{"compound": "0.781 at.% Bi-substituted Ge (Fd-3m, impurity density 3.4×10²⁰ cm⁻³)", "system": "periodic neutral impurities, r2SCAN lattice of the undoped host, spin-orbit coupling neglected, conduction band minimum taken at the L point", "method": "TASK on r2SCAN geometries", "remark": "not checked against measurements", "free-electron count per dopant": 1}
{"compound": "SnO2 (P42/mnm) with H on 3.12% of the O sites (1.7×10²¹ cm⁻³)", "system": "periodic array of neutral dopants, at the undoped r2SCAN lattice, no spin-orbit coupling", "method": "HSE06 on r2SCAN geometries", "remark": "not checked against measurements", "free-electron count per dopant": 1, "theoretical bandgap of the undoped material [eV]": 2.827}